Calculated properties

Formula  Symmetry  Functional  E_inv (r2SCAN, negative for inverted bands) [eV]
trigonal AlBaHPb  P3m1, #156  r2SCAN with spin-orbit coupling  0.33
MgHg2Se3  P3m1  r2SCAN with spin-orbit coupling  0.05
half-Heusler PtSbY  -  r2SCAN with spin-orbit coupling  0.34
rhombohedral Sb2Te3  -  r2SCAN with spin-orbit coupling  -0.33
rhombohedral ITe  R-3m, #166  r2SCAN with spin-orbit coupling  -0.30
rhombohedral STl  R-3m, #166  r2SCAN with spin-orbit coupling  0.38
tetradymite Bi2STe2  -  r2SCAN with spin-orbit coupling  -0.11
tetragonal CaS2Sn  P4/mmm, #123  r2SCAN with spin-orbit coupling  -0.34
hexagonal As2Ga2NaRb  P-6m2, #187  r2SCAN with spin-orbit coupling  -0.01
trigonal IrTe3  P-31m, #162  r2SCAN with spin-orbit coupling  0.70
Tl5BiO4  P2/m  r2SCAN with spin-orbit coupling  -0.09
rhombohedral Bi2PoTe2  R-3m, #166  r2SCAN with spin-orbit coupling  -0.43